DFT results

Formula, Symmetry, Method, Remark, Result
RhCoPtAl3, "Immm, orthorhombic", PET-OMat-S (machine-learned potential), -, Voigt–Reuss–Hill shear modulus 69.20 GPa; Young's modulus E in the Hill approximation 184.1 GPa; maximum zone-centre phonon frequency ω_max of the modelled cell 359.6 cm^-1; Voigt-Reuss-Hill Poisson ratio ν_VRH 0.330; polycrystalline longitudinal sound velocity 5.483 km s⁻¹; polycrystalline transverse sound velocity 2.761 km s⁻¹
MgHg2Zn3O6, "C2, monoclinic", MACE-MPA-0+D3(BJ) (machine-learned potential), -, "Voigt–Reuss–Hill shear modulus 25.25 GPa; Young's modulus E in the Hill approximation 70.32 GPa; maximum zone-centre phonon frequency ω_max of the modelled cell 502.4 cm^-1; energy of mixing ΔE_mix (reference states: MgZnO2 and HgZnO2, both in space group P-4m2) 9.001 meV/atom; Voigt-Reuss-Hill Poisson ratio ν_VRH 0.393; polycrystalline longitudinal sound velocity 4.457 km s⁻¹"
SnSi2CGe2, "P3m1, trigonal", SevenNet-0 (machine-learned potential), -, Voigt–Reuss–Hill shear modulus 24.58 GPa; Young's modulus E in the Hill approximation 65.69 GPa; second-order elastic constant C11 87.68 GPa; second-order elastic constant C12 46.95 GPa; second-order elastic constant C13 53.65 GPa; second-order elastic constant C33 133.8 GPa
Ti5Co, "R-3m, rhombohedral", PET-OMat-S (machine-learned potential), -, Voigt–Reuss–Hill shear modulus 55.73 GPa; Young's modulus E in the Hill approximation 144.7 GPa; maximum zone-centre phonon frequency ω_max of the modelled cell 364.8 cm^-1; Voigt-Reuss-Hill Poisson ratio ν_VRH 0.298; polycrystalline longitudinal sound velocity 6.144 km s⁻¹; polycrystalline transverse sound velocity 3.293 km s⁻¹
MnFe3Co4B4, "Amm2, orthorhombic", PET-OMat-S (machine-learned potential), -, "Voigt–Reuss–Hill shear modulus 126.2 GPa; Young's modulus E in the Hill approximation 314.9 GPa; maximum zone-centre phonon frequency ω_max of the modelled cell 556.2 cm^-1; energy of mixing ΔE_mix (reference states: FeCoB and MnCoB, both in space group Fmmm) 10.49 meV/atom; Voigt-Reuss-Hill Poisson ratio ν_VRH 0.247; polycrystalline longitudinal sound velocity 6.911 km s⁻¹"
monoclinic lanthanum niobate, -, SevenNet-0 (machine-learned potential), doubtful: this method may have relaxed the cell to another structure than the given one, Voigt–Reuss–Hill shear modulus 29.04 GPa; Young's modulus E in the Hill approximation 79.80 GPa
NbMoO4, P21/c, PET-OMat-S (machine-learned potential), -, Voigt–Reuss–Hill shear modulus 96.69 GPa; Young's modulus E in the Hill approximation 252.4 GPa; maximum zone-centre phonon frequency ω_max of the modelled cell 712.1 cm^-1
zinc silicon nitride (ZnSiN2), "R3m, rhombohedral", PET-OMat-S+D3(BJ) (machine-learned potential), -, Voigt–Reuss–Hill shear modulus 93.30 GPa; Young's modulus E in the Hill approximation 237.5 GPa
W4GaS8, F-43m, PET-OMat-S (machine-learned potential), -, Voigt–Reuss–Hill shear modulus 40.24 GPa; Young's modulus E in the Hill approximation 104.7 GPa; second-order elastic constant C11 136.0 GPa; second-order elastic constant C12 63.64 GPa; second-order elastic constant C44 43.22 GPa
Si8C7Ge, "Pm, monoclinic", PET-MAD-S 1.6 (machine-learned potential), -, Voigt–Reuss–Hill shear modulus 152.0 GPa; Young's modulus E in the Hill approximation 360.6 GPa
Hg3ZnSeSTe2, "Cm, monoclinic", PBEsol, -, "Voigt–Reuss–Hill shear modulus 16.02 GPa; Young's modulus E in the Hill approximation 43.37 GPa; maximum zone-centre phonon frequency ω_max of the modelled cell 250.1 cm^-1; energy of mixing ΔE_mix (reference states: Hg3ZnSe2Te2 and Hg3ZnS2Te2, both in space group Cm) 3.083 meV/atom; Voigt-Reuss-Hill Poisson ratio ν_VRH 0.353; polycrystalline longitudinal sound velocity 3.082 km s⁻¹"
Fe3Co4Ni5, "Pmm2, orthorhombic", EAM (force field), -, Voigt–Reuss–Hill shear modulus 61.50 GPa; Young's modulus E in the Hill approximation 163.6 GPa; Voigt-Reuss-Hill Poisson ratio ν_VRH 0.330
Bi2Sb2Se3STe2, "Pm, monoclinic", PET-MAD-S 1.6+D3(BJ) (machine-learned potential), -, "Voigt–Reuss–Hill shear modulus 18.36 GPa; Young's modulus E in the Hill approximation 46.98 GPa; maximum zone-centre phonon frequency ω_max of the modelled cell 232.3 cm^-1; energy of mixing ΔE_mix (reference states: BiSbSe2Te and BiSbS2Te, both in space group P2/m) 1.536 meV/atom; Voigt-Reuss-Hill Poisson ratio ν_VRH 0.279"
Pt2GeSi, "P21/m, monoclinic", PET-OMAD-S (machine-learned potential), -, Voigt–Reuss–Hill shear modulus 56.92 GPa; Young's modulus E in the Hill approximation 153.7 GPa
Li2Zn2AsP, "P-4m2, tetragonal", PBE, -, "Voigt–Reuss–Hill shear modulus 45.35 GPa; Young's modulus E in the Hill approximation 108.2 GPa; energy of mixing ΔE_mix (reference states: LiZnAs and LiZnP, both in space group F-43m) 5.102 meV/atom; Voigt-Reuss-Hill Poisson ratio ν_VRH 0.193; polycrystalline longitudinal sound velocity 5.363 km s⁻¹; polycrystalline transverse sound velocity 3.308 km s⁻¹"
InGa4As3Sb2, Cm, MACE-MPA-0 (machine-learned potential), -, "Voigt–Reuss–Hill shear modulus 25.80 GPa; Young's modulus E in the Hill approximation 66.17 GPa; maximum zone-centre phonon frequency ω_max of the modelled cell 232.1 cm^-1; energy of mixing ΔE_mix (reference states: In5As3Sb2 and Ga5As3Sb2, both in space group Cm) 1.300 meV/atom"